Calculated properties

r²SCAN + Boltzmann transport with a constant mean free path gives Nb3Al2N (P4_132) (r2SCAN-optimized geometry) (remark: not checked against measurements) a transverse ordinary magnetoresistance Δρ/ρ_0 (three-axis mean, B × mean free path = 100 T·nm) of 6.4 %, a transverse ordinary magnetoresistance Δρ/ρ_0 (three-axis mean, B × mean free path = 1000 T·nm) of 150 %, a three-axis-averaged longitudinal orbital magnetoresistance at Bλ = 100 T·nm of 3.1 % and a three-axis-averaged longitudinal orbital magnetoresistance at Bλ = 1000 T·nm of 38 %.